First-principles data

Formula; Space group; Case; Method; Remark; Result
Ca3Hf2NbN6; #12; -; r2SCAN; -; "real dielectric function ε_1(633 nm) 5.9; imaginary part of the dielectric function at 633 nm 0.32"
Fe2NiPt; Pmmm; -; r2SCAN; -; calculated band gap 0.00 eV
RbPt2O3; #166; -; r2SCAN shifted to the HSE06 gap + spin-orbit coupling; -; "refractive index extrapolated to infinite wavelength 2.27; ε_inf 5.16; RI at 589 nm 2.45; long-wavelength birefringence 0.444; Δn at 589 nm 0.611; energy at which direct absorption first reaches 1 per micrometre 2.36 eV"
Zr5Sn3Se; P63/mcm; -; r2SCAN; -; "Zr–Se nearest-neighbor distance 2.72 Å; Zr–Sn nearest-neighbor distance 2.94 Å; Zr–Zr nearest-neighbor distance 3.03 Å"
Cs2NpBr6; #225; -; r2SCAN+U; -; crystallographic density D_x 4.65 g/cc
Cs4US4; #121; -; r2SCAN+rVV10; -; formation energy -1.47 eV atom⁻¹
BaSrSb; #216; 121Sb Mössbauer spectrum; r2SCAN+rVV10; -; "Sb isomer shift relative to InSb 1.32 mm/s; Sb quadrupole coupling constant 0.00 mm/s"
Fr2La6N2Te7; C2/m; -; r2SCAN+rVV10; -; "formation energy relative to the convex hull 32 meV atom⁻¹; crystallographic density D_x 5.71 g/cc; formation energy E_f calculated with spin–orbit coupling (SOC) -1.794 eV atom⁻¹"
K2Mn3Br2Cl6; #166; -; r2SCAN+U+rVV10; -; formation energy -1.75 eV atom⁻¹
KInPaCl6; #163; -; r2SCAN+rVV10; -; total magnetic moment per atom 0.11 μB/atom
La4N2S; #12; -; r2SCAN; -; "number of electrons in occupied 5d states per La atom 1.8; lanthanum 5d band centre (filled states only, Fermi level at zero) -2.21 eV; number of electrons in occupied 4f states per La atom 0.2; lanthanum 4f band centre (filled states only, Fermi level at zero) -2.38 eV; number of electrons in occupied 2p states per N atom 3.9; nitrogen 2p band centre (filled states only, Fermi level at zero) -3.08 eV"
NdYNBr3; #12; -; HSE06; 4f levels left out; calculated band gap 2.79 eV
PdAuO2; #12; -; r2SCAN; -; "elastic tensor component C44 34.6 GPa; elastic tensor component C55 19.6 GPa; elastic tensor component C66 27.9 GPa; elastic tensor component C15 24.5 GPa; elastic tensor component C25 10.1 GPa; elastic tensor component C35 -3.9 GPa"
MgHgTe2; Pmn21; -; r2SCAN+rVV10; -; energy separation ΔE to the next valence band 0.05 eV
TiNbGe2As2; P4mm; -; r2SCAN; -; g(E_F) 0.28 per eV per atom
ordered Sr0.5Ca1.5Pd; #12; -; r2SCAN+rVV10; -; "Sr 4d PDOS at E_F (states/eV/Sr atom) 0.49; Ca 3d PDOS at E_F (states/eV/Ca atom) 0.37; Pd 4d PDOS at E_F (states/eV/Pd atom) 0.077"
CaPuO2(SeO3)2; #2; -; r2SCAN; -; electron band mass 34.00 m_0
HfRh5Al4; #123; -; r2SCAN; -; "Hf 5d PDOS at E_F (states/eV/Hf atom) 0.60; Rh 4d PDOS at E_F (states/eV/Rh atom) 0.23; Al 3p PDOS at E_F (states/eV/Al atom) 0.097"
C7H9N3O; P21/c; -; r2SCAN+rVV10; -; "density of states effective mass for electrons 2.7 m_0; effective density of states at the conduction band edge at 300 K 1.1e+20 cm^-3; ΔE to next CB 0.04 eV; effective hole mass 4.8 m_0; hole DOS effective mass 7.6 m_0; VB effective density of states at 300 K 5.2e+20 cm^-3"
ScRuAl2; P21/m; -; r2SCAN; -; "avg. Bader charge (Sc) 1.54 e; avg. Bader charge (Ru) -3.51 e; avg. Bader charge (Al) 0.99 e"
Sr5Ca; #59; -; r2SCAN; -; volume 54.4 Å³ per atom
Sr2Au4InAl3; #115; -; r2SCAN; -; "free-carrier plasma energy without interband screening 5.02 eV; minimum unscreened plasma energy over polarizations 3.18 eV; lowest volume plasmon energy E_p 8.36 eV; −Re(ε)/Im(ε) at a wavelength of 633 nm 0.62; solar absorptance of an opaque sample 28 %; visible transmittance T_vis at a film thickness of 10 nm 27 %"
VOI2; #71; -; r2SCAN+U+rVV10; -; g(E_F) 0.089 per eV per atom
CaYAsSe; #160; -; r2SCAN+rVV10; -; "number of electrons in occupied 4d states per Y atom 1.9; number of electrons in occupied 4s states per As atom 1.6; barycentre of the filled part of the As 4s band referenced to the valence band edge E_v -9.64 eV; number of electrons in occupied 4p states per As atom 4.4; barycentre of the filled part of the As 4p band referenced to the valence band edge E_v -1.42 eV; number of electrons in occupied 4p states per Se atom 5.0"